Compound; Space group; Case; Functional; Remark; Result
CHC* → C2* + H* on Co(0001); -; -; optB88-vdW//rev-vdW-DF2; the same calculation in rev-vdW-DF2 missed its lab check; intrinsic activation energy of the surface step, from the adsorbed reactant 1.25 eV
c-[CH(O)CH₂CH₂CHCHCH]* + O* → c-[CH(O)CH₂CHCHCHCH]* + OH* on Mo(110); -; -; r2SCAN+rVV10//rev-vdW-DF2; not checked against measurements; reaction energy at infinite separation of the adsorbed species 0.49 eV
W(110) with 3.5 F per nm² on its terrace; -; etch step *WF2 + *F → WF3(g) (the W is an adatom, and takes F from the terrace), 1.13 nm² cell; r2SCAN+rVV10; -; "interatomic W-F distance in the activated complex (bond made by the reaction) 2.30 Å; W-F interatomic distance at the saddle point, shorter of two bonds the reaction breaks 2.73 Å; r‡(W-F), longer of two cleaved bonds 4.22 Å; lower bound on the magnitude of the transition-state imaginary frequency 164 cm⁻¹"
amorphous In-Ga-Zn oxide (In:Ga:Zn = 1:2:1); -; "Zn atom (bonded to 4 O; 3.10 Å from the defect) at an O vacancy holding one H (charge -1; as H on metal; the missing O was bonded to 1 In, 1 Ga and 1 Zn; nearest metals Ga at 1.7 Å, In at 2.1 Å, Zn at 2.5 Å, Ga at 2.9 Å and Ga at 3.1 Å)"; DFT (r2SCAN); "such values missed their lab check; a learned potential made the glass; it may ionize in a larger cell; metals trap two of the electrons, and in HSE06 such forms are almost never as stable as charge +1; the sign means little, as η is near 1"; "⁶⁷Zn NMR quadrupolar coupling parameter C_Q -18.7 MHz; η_Q 0.93"
an isolated pair of neutral Ni and Os atoms; -; lowest electronic state found, relative to the separate atoms; scalar-relativistic PBE0; "not checked against measurements; lacks spin-orbit coupling, which matters here"; "V(r = 1.6 Å) 4.928 eV; V(r = 1.8 Å) -0.039 eV; V(r = 2 Å) -1.627 eV"
missing O atom near the interface of amorphous Al₂O₃ with amorphous In₃GaZn₂O₈; -; 1.4 Å into the amorphous Al2O3 from interface 2, total charge +1, reaction: H in the O vacancy → the vacancy + H on a nearby anion; DFT (r2SCAN); "one path at one site in one model; not checked against measurements"; forward activation energy 2.01 eV
gas-phase dissociative ionization e⁻ + GaH2(NMe3) → GaH(NMe3)⁺ + H + 2 e⁻; -; -; r2SCAN-D4//ωB97X-D3(BJ); not checked against measurements; thermochemical threshold at 0 K 8.70 eV
4H-SiC; -; B on the C site, in its lowest form at each charge; DFT (r2SCAN); not checked against measurements; "lowest principal value of the defect elastic dipole, q = +1, Fermi energy at the valence-band maximum (expansion positive) 5.2 eV; second-largest principal value of the elastic dipole tensor P_ij at q = +1 with the Fermi level at the valence band edge (positive sign for expansion) 5.2 eV; largest eigenvalue of the defect force-dipole tensor at charge +1, with the Fermi level at the valence band edge (positive when the defect expands the lattice) 9.9 eV"
isolated system of one neutral aluminum atom and one neutral chlorine atom; -; lowest electronic state found, spin-unrestricted; scalar-relativistic r2SCAN; -; "excess of α over β electrons at an interatomic distance of 0.4 Å 2; excess of α over β electrons at an interatomic distance of 0.45 Å 2; excess of α over β electrons at an interatomic distance of 0.5 Å 2; excess of α over β electrons at an interatomic distance of 0.6 Å 2; excess of α over β electrons at an interatomic distance of 0.7 Å 0.00; excess of α over β electrons at an interatomic distance of 0.8 Å 0.00"
fully passivated Ge(100)-2×1 with one OH on each dimer atom along one side of the row and one H on each along the other; -; "band of the Mo-O stretch of O bonded to Ge and Mo (mixed with the Ge-O stretch of O bonded to Ge and Mo; one mode per cell) at the reacting site after the step O-H* + MoO2Cl2 → O-MoO2Cl* + HCl, 1.3 nm² cell"; rev-vdW-DF2; "not checked against measurements; the product may have lower forms"; out-of-plane IR intensity per cell 62 km/mol
amorphous Si3N4 with 4.3 NH2 and 4.3 NH per nm²; -; "reaction N-H* + Ru(EtCp)2 → N-Ru(EtCp)* + EtCpH (Ru(EtCp)2 = bis(ethylcyclopentadienyl)ruthenium) at a full inhibitor layer of 1,2,4-triazole (bound by triazole + NH2* → C2H2N3* + NH3; 3.4 per nm²), 1.16 nm² cell, gas at 10 Pa"; transition-state theory on HSE06-D3(BJ)//r2SCAN+rVV10; "not checked against measurements; its edge-sharing tetrahedra may be unusually reactive; one patch of a glass that a learned potential made; the slab has a lower form; with estimated vibrations"; "log₁₀ of the net reaction rate per surface site (s⁻¹) at 150 °C, side reactions ignored -31.0; log₁₀ of the net reaction rate per surface site (s⁻¹) at 250 °C, side reactions ignored -25.3; log₁₀ of the net reaction rate per surface site (s⁻¹) at 350 °C, side reactions ignored -21.5"
N on O's site in amorphous Ga-Zn oxide (Ga:Zn = 2:1); -; at an O site originally bonded to Ga at 1.82 Å, Ga at 1.84 Å, Zn at 1.95 Å; HISS; "a learned potential made the glass; not checked against measurements, and a related check on crystals missed; a single hole may be bound too weakly; one site in one model"; "(+/0) charge transition level below the CBM 2.19 eV; (0/-) charge transition level below the CBM 1.35 eV; (+/0) charge transition level above the VBM 2.05 eV; (0/-) charge transition level above the VBM 2.89 eV"
surface reaction NH_ads + O_ads → OH_ads + N_ads on Ru(0001); -; -; RPBE//rev-vdW-DF2; -; reaction barrier referenced to the separately adsorbed reactants 1.67 eV
isolated system of one neutral beryllium atom and one neutral niobium atom; -; lowest electronic state found, spin-unrestricted; scalar-relativistic MP2; unlike r2SCAN's; excess of α over β electrons at an interatomic distance of 0.4 Å 1
wurtzite ZnO alloyed with Mg at 16.7% of the cation sites; -; stress-free, one quasi-random Zn40Mg8O48 cell; DFT (r2SCAN); not checked against measurements; "ε_⊥(0) relative to c at fixed strain 8.00; low-frequency dielectric constant for E ∥ c, clamped cell 8.92"
isolated system of one neutral helium atom and one neutral vanadium atom; -; lowest electronic state found, head-on collision, by centre-of-mass energy; scalar-relativistic PBE0; not checked against measurements; "internuclear separation at closest approach for E = 1000 eV 0.2131 Å; internuclear separation at closest approach for E = 3000 eV 0.1107 Å"
gaseous CuCl(CNMe)⁺; -; doublet, cation of: chloro(methyl isocyanide)copper; ωB97X-D3(BJ); -; "ZPE 1.333 eV; harmonic frequency of the softest vibrational mode 27 cm⁻¹; highest harmonic frequency ω_max 3199 cm⁻¹"
shorted FeCAP made of (001)-oriented Pca21 Hf₀.₅Zr₀.₅O₂ and (111)-oriented, titanium-terminated TiN electrodes; -; 8 cation planes thick, ordered alloy, rock-salt TiN strained to fit the film, abrupt single-domain model, polarization counted from cubic fluorite, polarized from bottom to top, with one O moved from the film's outermost layer into the electrode at the bottom interface, one per 79 Å², neutral cell, planes counted from the interface that the polarization points away from; r2SCAN+rVV10; "not checked against measurements; an electrode reconstructed; the vacancy moved or changed its form; the defect is spread over several sites; the film became distorted at an interface"; "PDOS of cation plane 1 at the Fermi level 0.21 per eV per cation; PDOS of cation plane 2 at the Fermi level 0.012 per eV per cation; PDOS of cation plane 3 at the Fermi level 0.0017 per eV per cation; PDOS of cation plane 4 at the Fermi level 0.00029 per eV per cation; PDOS of cation plane 5 at the Fermi level 0.0011 per eV per cation; PDOS of cation plane 6 at the Fermi level 0.015 per eV per cation"
the gas-phase dissociation CuH(dmap)⁺ (rearranged) → CuH⁺ + dmap; -; dmap: 1-dimethylamino-2-propoxo; ωB97M-V//ωB97X-D3(BJ); not checked against measurements; dissociation energy at 0 K 6.86 eV
HF₂⁻-induced splitting of Ge(OH)₃-SiH₃ (SiGe model cluster) at its Ge–Si bond under aqueous conditions; -; 3 further explicit waters, etchant at 1 mol/L, associative path; ωB97M-V/SMD//B3LYP-D4; this method missed its lab check; ΔG_PC relative to isolated reactants (T = 25 °C) -3.4 kJ/mol
alpha-Al2O3; R-3c; As on O's site, charge 0, spin 1/2, about C2 symmetry, nucleus: Al with 5 O at 1.78 to 2.18 Å, 2.28 Å from the atom with the most spin, mean of 2 alike; r2SCAN on HSE06 geometries; -; "quadrupole coupling constant C_Q(²⁷Al) -12.6 MHz; net spin within the atom's Voronoi cell 0.046 electrons"
SiO2 on Si(001) under 1.5% biaxial tension; -; model's 3 Si atoms bonded to three Si and one H in the Si in a stack; PBEsol on HSE06 geometries; "atoms' shifts narrowly missed their lab check; one small model of the interface; the frozen core made Si's shifts 12% too large in test molecules"; "mean initial-state Si 2p binding energy shift relative to the average in the Si interior -0.28 eV; lowest initial-state contribution to the Si 2p chemical shift from the mean peak position inside the silicon -0.40 eV; maximum initial-state Si 2p core-level shift relative to the mean line inside the Si -0.06 eV"
splitting of CHCHCHCHC* into CHCHCHC* + CH* on the mixed aluminum/iridium-terminated IrAl(110) surface; -; -; r2SCAN+rVV10//rev-vdW-DF2; the same calculation in rev-vdW-DF2 missed its lab check; intrinsic activation energy of the surface step, from the adsorbed reactant 1.23 eV
the reactant complex of the gas-phase abstraction MoCl4 + SiH3 → MoCl3 + SiH3Cl; -; quartet; r2SCAN-D4//ωB97X-D3(BJ); not checked against measurements; 298 K enthalpy referenced to the isolated reactants -49.3 kJ/mol
Ti; P6₃/mmc; in shear on (0001) along [1-100], other stresses relaxed; DFT (r2SCAN); in r2SCAN the structure is unstable, or nearly so, even before it's strained; modulus of rigidity at low strain 53 GPa
Ag in place of one Pd atom in the top plane of the Pd(111) surface; -; -; rev-vdW-DF2; -; "signed vertical distance of Ag above the clean slab's top atoms 0.17 Å; distance of Ag from the ideal lattice position 0.17 Å; nearest-neighbor Ag–Pd distance 2.78 Å; Ag Bader charge 0.10 e; maximal displacement magnitude among host atoms 0.03 Å"
an isolated pair of neutral K and Pb atoms; -; lowest electronic state found, spin-unrestricted; scalar-relativistic r2SCAN; -; "excess of α over β electrons at an interatomic distance of 0.3 Å 1; excess of α over β electrons at an interatomic distance of 0.35 Å 1; excess of α over β electrons at an interatomic distance of 0.4 Å 1; excess of α over β electrons at an interatomic distance of 0.45 Å 1; excess of α over β electrons at an interatomic distance of 0.5 Å 3; excess of α over β electrons at an interatomic distance of 0.6 Å 5"
reaction Cu(hfac)(vtms)(g) + 3 Al(CH3CH(CH2)CH3)3(g) → CuAl2(s) + Al(CH3CH(CH2)CH3)2(hfac)(g) + vtms(g) + 7/2 CH3CH(CH3)CH3(g) + 7/2 CH3C(CH2)CH3(g); -; hfac: hexafluoroacetylacetonate, vtms: vinyltrimethylsilane, SiC5H12; optB88-vdW//rev-vdW-DF2; this method missed its lab check, putting depositions too far uphill; "reaction energy (electronic) -2.13 eV; free energy change of the reaction at 200 °C, 1 bar of each gas -5.88 eV; free energy change of the reaction at 300 °C, 1 bar of each gas -6.62 eV; free energy change of the reaction at 400 °C, 1 bar of each gas -7.35 eV"
amorphous In-Ga-Zn oxide (In:Ga:Zn = 10:1:1); -; "O atom (neighbours In at 2.13 Å (which has 6 O), In at 2.16 Å (5 O), In at 2.16 Å (6 O), In at 2.23 Å (5 O); 2.61 Å from the defect) at interstitial H (charge -1; as H on metal; nearest metals In at 1.8 Å, In at 2.1 Å, In at 2.8 Å, In at 2.8 Å and In at 2.8 Å)"; HSE06 ΔSCF on r2SCAN geometries; "not checked against measurements; a learned potential made the glass; usually not the lowest form at this charge; without the cell's charged background, about 0.2 eV higher per unit of positive charge"; ΔBE(O 1s) relative to the O mean in the defect-free film 0.09 eV
H-covered 4H-SiC(0001); -; neutral P atom on C's site, 0.98 nm² cell; RPBE//r2SCAN+rVV10; "r2SCAN+rVV10 missed its lab check; a state is metallic, and so sensitive to the k-mesh"; "segregation energy from the sixth atomic layer to the second atomic layer (negative if favourable) -0.56 eV; segregation energy from the sixth atomic layer to the fourth atomic layer (negative if favourable) -0.12 eV"
ZrSi₂; Cmcm; interstitial Si, in an open site, not as a dumbbell, lowest such form found; r2SCAN + dilute-defect thermodynamics with r2SCAN vibrations; not checked against measurements; "lg c_d at thermal equilibrium, 400 °C, stoichiometric material, c_d per lattice site -19.9; log10 c_eq (per lattice site) at 400 °C, Si-rich by 0.2 at.% -17.0; log10 c_eq (per lattice site) at 400 °C, Zr-rich by 0.2 at.% -25.6"
otherwise H-covered Si(001)-2×1; -; "reaction SiH2CH3* + H* → SiH2* + CH4(g) (elimination from an adsorbed fragment; the group's CH3 leaves with the other site's H) at neighbouring atoms of two dimers in one row (Ge-SiH2CH3 and Ge-H), 2.36 nm² cell"; ωB97M-V//r2SCAN+rVV10; "not checked against measurements; the path's product lies well above the lowest"; reverse activation energy from the adsorbed products 0.62 eV